InGeSb (R-3m) by DFT (LDA) => volume 30.3 Å3/atom
hexagonal Ti2PtNiAl2 (No. 187) by DFT-r2SCAN => ρλ along the c-axis 4.621 10⁻¹⁶ Ω m²
rhombohedral CsYSeTe (No. 160) by DFT-PBEsol (remark: without LO-TO splitting) => top zone-centre optical mode 190 1/cm
YIrAl (P-62m) by DFT-PBEsol => volume 18.7 Å3/atom
tetragonal TiCu3 (No. 123) by DFT-PBEsol (remark: doubtful) => net magnetization 0.19 μB/atom
tetragonal Sr2IrH5 (No. 107), +2.4% uniaxial strain along [001] by DFT-PBEsol => calculated bandgap energy 0.59 eV
AgBS2 (C2/c) by rVV10 => shear sound speed (polycrystalline) 2.051 km s⁻¹, elastic Debye temperature θD 252.1 K
cubic TiRuFeGe (No. 216), +3% uniaxial strain along [001] by DFT-HSE06 (remark: without LO-TO splitting) => top zone-centre optical mode 288 1/cm
rhombohedral Ba2LaTaO6 (No. 148), -2.4% biaxial strain in the (10-10) plane by DFT-r2SCAN => lowest zone-center optical phonon frequency (negative if imaginary) 76.36 1/cm
Nb2V3Al (R-3m), +2.4% biaxial strain in the (11-20) plane by DFT-r2SCAN => volume 15.5 Å3/atom
NaAlTe2 (R-3m) by MACE-MPA-0 (machine-learned potential) => VRH shear modulus G 19.29 GPa, VRH Young's modulus 47.64 GPa, C11 68.44 GPa, C12 24.41 GPa, C13 11.04 GPa, C33 47.71 GPa
orthorhombic In2GaAlSb4 (No. 38) by DFT-PBEsol => VRH shear modulus G 23.92 GPa, VRH Young's modulus 61.35 GPa, ν_VRH 0.282, empirical Vickers hardness estimate 3.613 GPa, polycrystalline longitudinal sound velocity 3.844 km s⁻¹, shear sound speed (polycrystalline) 2.118 km s⁻¹
monoclinic In3GaAs2Sb2 (No. 8) by HISS+SOC => calculated bandgap energy 0.25 eV
monoclinic GaIn3As2PSb (No. 8) by DFT-PBEsol (remark: without LO-TO splitting) => top zone-centre optical mode 297 1/cm
orthorhombic HfTi2Si6 (No. 21) by DFT-r2SCAN => room-temperature resistivity 15.4 μΩ-cm
cubic Mg7ZnGe4 (No. 215) by DFT (LDA) => formation energy from the elements -0.25 eV atom⁻¹